wolframite-type FeVO4 (P2/c) / BLYP / magnetic moment per atom: 0.8 μB per atom